First-principles data

At the PBEsol on r²SCAN+rVV10 geometries level, a free-standing (011) slab of polar orthorhombic (Pca21) HfO₂ with 8 cation layers (polar direction c, surface excess of 3 O per 37 Å² on each side, as peroxo species) (remark: not checked against measurements; includes the effect of the field from its faces' net charge; rough, as the bare film leaves this phase) shows a ΔE per O added as peroxide (from bare film + O₂, ΔE < 0 favourable) of 0.646 eV.